Task: estimate the MACE-MPA-0 (machine-learned potential) result for HfNb4CN4 [R3m] (remark: without LO-TO splitting).
Answer: highest zone-center phonon 521 cm⁻¹

Q: What does r2SCAN give for MnZnGa4O8 [F-43m] (+2% biaxial strain in the (111) plane, other dimensions held)?
A: The mean distance to the nearest neighbour is 2.017 Å, the shortest distance from Zn to its first shell of neighbours is 2.006 Å and the longest distance from Zn to its first shell of neighbours is 2.031 Å.

Task: estimate the PBEsol result for ScGaWO6 [P-31c].
Answer: formation energy -2.49 eV per atom

Q: What does PET-OMat-S+D3(BJ) (machine-learned potential) give for Cs2UO2Cl4 [C2/m] (+3% biaxial strain in the (010) plane)?
A: The energy relative to the unstrained cell is 4.095 meV/atom and the mean in-plane stress, positive in tension is 0.728 GPa.

Q: What does PET-OMat-S (machine-learned potential) give for Zr2Co3NiSi4 [P-4m2]?
A: The volume is 13.6 Å³ per atom.

Q: What does r2SCAN give for Y4STe5 [C2/m]?
A: The formation energy is -1.71 eV per atom.

Q: What does r2SCAN give for Ba2Pb4HfO8 [I4/mmm] (at 3 GPa)?
A: The volume is 18.3 Å³ per atom.

Q: What does r2SCAN give for Ti2NbAl9 [C2/m] (+3% biaxial strain in the (001) plane, other dimensions held)?
A: The mean distance to the nearest neighbour is 2.743 Å, the shortest distance from Nb to its first shell of neighbours is 2.760 Å and the longest distance from Nb to its first shell of neighbours is 2.952 Å.